Simulation summary

Q: What does TASK give for oxygen at an interstitial site near the junction of orthorhombic-phase HfO2(100) and amorphous SiO2 (5.6 Å into the orthorhombic HfO2 from interface 2, bonded to 3 Hf + 1 O at charge 0, bonded to 3 Hf at charge -2) (remark: one site in one model; shallow levels aren't counted)?
A: The stable charge q for EF at the VBM of orthorhombic HfO2 is 0.00 e and the q_stable at EF = E_CBM of orthorhombic HfO2 is -2 e.